[r2SCAN meta-GGA] InGaZnO4 (amorphous, quench rate = 270 K/ps), O atom (bonded to 3 In and 1 Zn; 3.17 Å from the defect) at interstitial H (charge +1; as a hydroxyl; nearest metals Ga at 2.5 Å, Ga at 2.6 Å, Ga at 2.7 Å, In at 2.8 Å and Zn at 2.8 Å) (remark: not checked against measurements; a learned potential made the glass; without the cell's charged background, about 0.2 eV higher per unit of positive charge; with the core hole its sign may differ): initial-state O 1s core-level binding energy shift relative to the O average in the defect-free film = 0.09 eV, defect-induced initial-state shift in the O 1s binding energy of the same atom = 0.08 eV